First-principles data

When NiCu4 (C2/m) (+1% biaxial strain in the (100) plane, other dimensions held) is calculated with PET-MAD-S 1.6 (machine-learned potential), the energy relative to the unstrained structure is 2.298 meV atom⁻¹ and the average in-plane stress (tensile positive) is 3.217 GPa.
When Pb2SSe (P4/mmm) (+2% uniaxial strain along [001], other dimensions held) is calculated with DFT (PBE), the energy relative to the unstrained structure is 3.803 meV atom⁻¹ and the σ_uniaxial (tensile > 0) is 2.083 GPa.